Calculated properties

An In atom (bonded to 5 O; 3.17 Å from the defect) at interstitial H (charge -1; as H on metal; nearest metals Zn at 1.7 Å, Zn at 1.8 Å, In at 2.2 Å, Zn at 2.5 Å and In at 3.2 Å) in amorphous InGaZnO4 was studied in r²SCAN (remark: not checked against measurements; a learned potential made the glass; usually not the lowest form at this charge; without the cell's charged background, about 0.2 eV higher per unit of positive charge; with the core hole its sign may differ), where its ΔE_B(In 1s, initial state) with respect to the pristine-film In average equals 0.32 eV and its initial-state In 1s core-level binding energy shift relative to the same atom in the defect-free structure equals 0.05 eV.